Au3 Sn4 (C2/m), (1 0 0) facet, d<sub>slab</sub> = 7.5 Å by DFT (r2SCAN) → WF 4.35 eV
Cd2Zn3SSe4 (C2) by DFT (PBEsol) → directional harmonic mean hole mass ⟨1/m<sub>h</sub>*⟩⁻¹ 0.235 m₀, shear modulus (VRH average) 23.15 GPa, Young's modulus (Voigt–Reuss–Hill average) 61.71 GPa, Poisson's ratio ν<sub>H</sub> in the Hill approximation 0.333, polycrystalline longitudinal sound velocity 4.150 km/s
YSc2N3 (Cmcm), S substituting for N (next to 4 Sc and 1 Y), 1 in 18 by hybrid DFT (HSE06) (remark: doubtful: it includes the strain energy of another functional's geometry) → substitutional energy 1.04 eV
Al1 Ga3 P2 Sb2 (Cmm2), substitutional boron on the gallium site (B<sub>Ga</sub>) (site 2 of 2), site fraction 1/12 by N12 (remark: doubtful: it includes the strain energy of another functional's geometry) → substitutional energy 1.40 eV
Cd1 Ge1 O4 Zn1 (Cmcm), substitutional copper on the cadmium site (Cu<sub>Cd</sub>), site fraction 1/4 by DD-RSH-CAM → calculated widest gap in the density of states around E<sub>F</sub> 4.834 eV, calculated energy separation between the highest filled and lowest empty states 4.834 eV, total magnetization of the cell 1 μ_B, highest spin moment of any atom 0.909 μ_B
Pb4 S5 Sn1 (I4/m), (1 0 0) facet, d<sub>slab</sub> = 4.6 Å by DFT (r2SCAN) → electron affinity (EA) 4.05 eV
Al4 La2 Pt3 Sn1 (P-4m2) by hybrid DFT (HSE06) → average DOS within approximately ±0.4 eV of the Fermi level 0.480 states/eV per atom
α-K<sub>2</sub>ZnBr<sub>4</sub>, neutral vacancy on the potassium sublattice (V<sub>K</sub>) (site 2 of 2), vs. pure elements, 28 atoms/cell by DFT (LDA) (remark: doubtful: it includes the strain energy of another functional's geometry) → E<sub>f</sub> 4.79 eV